First-principles data

Hf₆FeP₂ (space group P-62m) by r2SCAN -> average Bader charge of Hf 0.99 e, average Bader charge of Fe -1.99 e, average Bader charge of P -1.98 e
FeScO₃ (space group Pnma) by r²SCAN+U -> average Bader charge of Fe 1.90 e, average Bader charge of Sc 2.10 e, average Bader charge of O -1.33 e